DFT results

Compound; Symmetry; System; Theory; Calculated energy band gap [eV]; expt.
TiMoCo3Al3; No. 115; -; r²SCAN; 0.00; -
Ag3AsS4 (silver tetrathioarsenate); No. 31; external pressure of 2 GPa; SCAN+rVV10; 0.86; -
RbBaRhF6; No. 216; -; GW (G₀W₀@r2SCAN); 6.16; -
Mg2TiSiN4; Pmn21; +1.5% biaxial strain in the (001) plane, other dimensions held; DD-RSH-CAM; 4.63; -
HfV5; No. 10; constrained to the TiV5 lattice; PBEsol; 0.00; -
ZrTe3 (zirconium tritelluride); No. 63; external pressure of 4.5 GPa; LDA; 0.00; ZrTe3 (monoclinic, P21/m) at ambient pressure: band gap 0 eV (a metal, no gap)
ZrNi6Zn; No. 187; -; HISS; 0.00; -
TaTi3C2Ge2; No. 25; -; r²SCAN; 0.00; -